heavily vanadium-doped 3C-SiC (F-43m, doping concentration 1.5×10²¹ cm⁻³, 3.12% Si-site substitution), periodic doping, neutral charge state, lattice vectors held at pristine r2SCAN values, -42m symmetry at the dopant, SOC off by TASK on r²SCAN geometries (remark: not checked against measurements; another form is close in energy, and other methods may prefer it) => mean energy of the minority-spin V d level in the conduction band (above the valence band edge) 3.68 eV, bottom of the minority-spin V d level in the conduction band (above the valence band edge) 2.73 eV, top of the minority-spin V d level in the conduction band (above the valence band edge) 5.02 eV, filling of the minority-spin V d level in the conduction band 0.0 %, share on V of the minority-spin V d level in the conduction band 59 %